Computed values

4H-SiC, iridium interstitial (Ir(i)), 4H phase, in the -1 charge state by DFT (r2SCAN) (remark: such values missed their lab check; the frozen core may make Si's shifts 10 to 20% too large) → initial-state shift in Si 2p core-electron binding energy (ΔCEBE) from its perfect-crystal value, for a single atom 2.2 Å from the defect center -0.60 eV, initial-state E_B(defective) − E_B(pristine) for Si 2p, averaged over 2 atoms 2.3 Å from the defect center -0.21 eV, initial-state E_B(defective) − E_B(pristine) for Si 2p, averaged over 2 atoms 2.4 Å from the defect center -0.48 eV, initial-state shift in Si 2p core-electron binding energy (ΔCEBE) from its perfect-crystal value, for a single atom 2.6 Å from the defect center -0.28 eV, initial-state Si 2p ΔBE referenced to the defect-free host (1 atom, distance to defect center 3.7 Å, algebraic minimum over 2 nonequivalent sites at that distance) -0.80 eV, Si 2p BE(defective) − BE(pristine), initial state only, single atom, higher-valued of 2 kinds of site at 3.7 Å from the defect centre -0.62 eV